At the LDA level, Zr<sub>2</sub>PdH<sub>2</sub> (zirconium palladium hydride) (space group I4/mmm, tetragonal) shows a density of states N(E) averaged over approximately E<sub>F</sub> ± 0.2 eV of 0.681 states/eV per atom.
According to r²SCAN+SOC, a neutral Pd-on-In antisite in Mg5Pd4In4 (space group P-1) (26-atom cell) has a density of states N(E) averaged over approximately E<sub>F</sub> ± 0.4 eV of 0.306 states/eV per atom.
According to LDA, a neutral vacant oxygen site (site 6 of 6) in MgCdZn<sub>4</sub>O<sub>6</sub> (magnesium cadmium zinc oxide) (space group Pm, monoclinic) (24-atom cell) has a calculated width of the largest electronic gap close to E<sub>F</sub> of 1.032 eV and a calculated gap between the highest occupied and lowest unoccupied levels of 1.032 eV.
At the HSE06 level, neutral antisite titanium on the ruthenium sublattice (next to 1 Ga, 6 Ru and 7 Ti) in intermetallic Ti<sub>2</sub>Ru<sub>3</sub>Ga (space group P-3m1, trigonal) (36-atom cell) shows a density of states N(E) averaged over approximately E<sub>F</sub> ± 0.4 eV of 0.350 states/eV per atom.
At the HSE06 level, a (100)-oriented slab of Sr<sub>2</sub>NiO<sub>3</sub>Cl (about 8 Å thick) shows a highest spin magnetic moment among all atomic sites of 1.044 Bohr magnetons.
At the HSE06 level, the (100) surface plane of NaLiTe (sodium lithium telluride) (space group P4/nmm, tetragonal) (9.0 Å film) shows a calculated band gap of 2.77 eV.
According to MACE-MPA-0 (machine-learned potential), a barium atom occupying a strontium lattice site in Sr<sub>2</sub>ZrTiO<sub>6</sub> (strontium zirconium titanium oxide) (space group C2/m, monoclinic) (1 in 6) has an energy of substitution of 0.29 eV.
At the HSE06 level, the (100) surface plane of BaCaCdSb<sub>2</sub> (barium calcium cadmium antimonide) (space group Cmc2<sub>1</sub>, orthorhombic) (7.1 Å film) shows an ionisation energy of 3.95 eV.
According to HSE12, a RhPSe(001) slab (space group P2<sub>1</sub>3, cubic) (11.6 Å film) has an EA of 4.69 eV.
According to r2SCAN, S substituting for Se (3-fold site) in Sb5Se8 (space group F-43m) (1 in 32) (remark: doubtful: the cells may differ in a second way, such as a distortion that only some of them made, so their differences needn't come from the stated change) has a density of states N(E) averaged over approximately E<sub>F</sub> ± 0.4 eV of 0.192 states/eV per atom.
According to PET-OMat-S (machine-learned potential), an intermetallic Hf<sub>6</sub>CoPd<sub>2</sub>(010) slab (space group Amm2, orthorhombic) (20.6 Å film) has a surface energy σ of 1.39 J/m^2.
According to HSE06, a Ga<sub>3</sub>Al<sub>2</sub>PAs<sub>4</sub>(010) slab (space group Cm, monoclinic) (4.0 Å film) has a surface energy σ of 0.60 J/m^2.
At the HSE06 level, a Ba<sub>2</sub>Y<sub>2</sub>Ge<sub>2</sub>O(100) slab (space group I4/mmm, tetragonal) (4.6 Å film) shows a calculated band gap of 0.16 eV.
At the PBEsol level, the (11-20) surface plane of OsTlO<sub>3</sub> (osmium thallium oxide) (space group R-3, rhombohedral) (10.9 Å film) (remark: doubtful: the gap is so narrow that the bands may be crossed or inverted) shows a calculated E<sub>g</sub> (direct) of 0.061 eV.
According to r2SCAN, an intermetallic IrCo<sub>5</sub>(010) slab (space group Cm, monoclinic) (6.4 Å film) (remark: doubtful: it includes the strain energy of another functional's geometry) has a surface energy σ of 2.41 J/m^2.
According to r2SCAN, a Cu3Au-type TaIr<sub>3</sub>(311) slab (3.5 Å film) has a mean nearest-neighbour (NN) spacing of 2.559 Å, a vertical distance between the film's topmost and bottommost nuclei of 2.168 Å and a minimum interatomic distance of 2.496 Å.